Ni₂Fe, film with its surfaces parallel to the (001) planes, about 9 Å thick, with Mn for the outermost Fe by HSE06 hybrid DFT -> work function 4.11 eV
Sc₃N₂ (space group R3̄m), C incorporated on the N sublattice, 1 in 14 by vdW-DF-cx -> density of states within about 0.4 eV of the Fermi level 0.585 states/eV per atom
Al₆Cu₂RuW (space group C2) by r2SCAN meta-GGA -> lattice constant a 4.277 Å, lattice constant b 15.16 Å, lattice constant c 4.314 Å
Cd4S3Se (space group R3m), Ga substituting for Cd (site 1 of 8), 1 in 24 by HSE06 hybrid DFT -> calculated gap between filled and empty levels 0.000 eV
Lu3NbO7 (space group Cmcm) by SevenNet-0 (machine-learned potential) -> formation energy -3.34 eV per atom
NbS (space group P3̄m1), Au incorporated on the Nb sublattice, 1 in 18 by PET-OMat-S (machine-learned potential) -> substitution energy 2.67 eV
YK₃Cl₆ (space group R3̄), neutral interstitial Ne, 30-atom cell, from the pure elements by BLYP (remark: doubtful: it includes the strain energy of another functional's geometry) -> formation energy 0.18 eV
ZnSr₂Ba, film with its surfaces parallel to the (110) planes, about 8 Å thick (on the ordered crystal's own axes), with K for the outermost Ba by HSE06 hybrid DFT -> density of states within about 0.2 eV of the Fermi level 0.933 states/eV per atom